DFT results

C5Ta4Zr [R-3m], +3% biaxial strain parallel to (0001), zero out-of-plane strain | PET-OMAD-S (machine-learned potential) | E(ε) − E(0): 38.64 meV per atom | direction-averaged in-plane stress σip (positive for tension): 17.36 GPa
MgZnO2 [P4/mmm], +1.5% biaxial strain in the (001) plane | PET-OMAD-S (machine-learned potential) | E(ε) − E(0): 3.446 meV per atom | direction-averaged in-plane stress σip (positive for tension): 3.740 GPa